TiNbAl6 in Cmme (at 8 GPa) was studied in r²SCAN-L, where its reflectance (589 nm) equals 51.83 %, its k (589 nm) equals 2.705, its refractive index at 193 nm equals 1.302 and its k (193 nm) equals 3.290. Within DFT (LDA), V6GeSi in Pm-3 (at 6 GPa) is found to have a reflectance (589 nm) of 60.23 %, a refractive index at 589 nm of 3.729, a k (589 nm) of 3.891, a refractive index at 193 nm of 1.657 and a k (193 nm) of 2.297. Within DFT-r2SCAN, Sr2Pt4Si3 in I-4m2 (-3% biaxial strain in the (100) plane) (remark: doubtful: the k-mesh, or the interpolation on it, may be too coarse) is found to have a reflectance (589 nm) of 47.48 %, a refractive index at 589 nm of 2.423 and a k (589 nm) of 2.596. Within DFT-r2SCAN, Hf3In2 in R-3m (at 1 GPa) is found to have a reflectance (589 nm) of 50.49 %, a refractive index at 589 nm of 3.469, a k (589 nm) of 2.838, a refractive index at 193 nm of 1.404 and a k (193 nm) of 2.276. Within DFT-r2SCAN, AuSbSn in R-3m (remark: doubtful: it relaxed to a cell whose proportions differ from the given one's by over 8%) is found to have a reflectance (589 nm) of 63.48 %, a refractive index at 589 nm of 3.200, a k (589 nm) of 4.173, a refractive index at 193 nm of 0.800 and a k (193 nm) of 2.027. USb2 in P4/nmm (+1.5% strain along [100], no Poisson relaxation) was studied in DFT-r2SCAN (remark: doubtful: the cells may be in different spin or electronic states, so their differences needn't come from the stated change), where its reflectance (589 nm) equals 51.99 %, its refractive index at 589 nm equals 3.223, its k (589 nm) equals 3.003, its refractive index at 193 nm equals 1.563 and its k (193 nm) equals 2.692. Within MS1, HfRhIn5 in P4/mmm is found to have a reflectance (589 nm) of 53.98 %, a refractive index at 589 nm of 3.256, a k (589 nm) of 3.192, a refractive index at 193 nm of 0.982 and a k (193 nm) of 2.472. Within DFT-r2SCAN, TaZr2TiN2 in Amm2 is found to have a reflectance (589 nm) of 49.19 %, a refractive index at 589 nm of 3.287, a k (589 nm) of 2.739, a refractive index at 193 nm of 1.911 and a k (193 nm) of 2.081. Within BEEF-vdW, RhCo3Ag3Au in P-4m2 is found to have a reflectance (589 nm) of 66.28 %, a refractive index at 589 nm of 2.205, a k (589 nm) of 3.985, a refractive index at 193 nm of 1.173 and a k (193 nm) of 1.519. Within DFT-r2SCAN, MgPtGa in P-6m2 is found to have a reflectance (589 nm) of 54.10 %, a refractive index at 589 nm of 3.314, a k (589 nm) of 3.204 and a k (193 nm) of 1.768. CrRh2Pb in I4/mmm (+1% (001) biaxial strain) was studied in TM, where its reflectance (589 nm) equals 64.06 %, its refractive index at 589 nm equals 3.477, its k (589 nm) equals 4.319, its refractive index at 193 nm equals 1.669 and its k (193 nm) equals 2.031. Within DFT-PBEsol, Nb2Ni5Pd5 in Pmmm is found to have a reflectance (589 nm) of 63.81 %, a refractive index at 589 nm of 4.249, a k (589 nm) of 4.406, a refractive index at 193 nm of 1.027 and a k (193 nm) of 2.073. ZnLa2C2 in I4/mmm (on the lattice of MgLa2C2) was studied in DFT-PBEsol, where its reflectance (589 nm) equals 53.58 %, its refractive index at 589 nm equals 2.972, its k (589 nm) equals 3.135, its refractive index at 193 nm equals 1.910 and its k (193 nm) equals 1.949. TiNi3SiGe in P-6m2 was studied in DFT-PBEsol, where its reflectance (589 nm) equals 45.83 %, its refractive index at 589 nm equals 3.544, its k (589 nm) equals 2.350, its refractive index at 193 nm equals 1.701 and its k (193 nm) equals 2.389. CoFeBi2O8 in Cmmm (at 1.5 GPa) was studied in DFT-r2SCAN, where its reflectance (589 nm) equals 30.50 %, its refractive index at 589 nm equals 2.677, its k (589 nm) equals 1.374, its refractive index at 193 nm equals 1.529 and its k (193 nm) equals 0.974. Within DFT-r2SCAN, Pt2NiAl3 in Ibam is found to have a reflectance (589 nm) of 65.14 %, a refractive index at 589 nm of 2.681, a k (589 nm) of 4.148, a refractive index at 193 nm of 1.266 and a k (193 nm) of 1.950.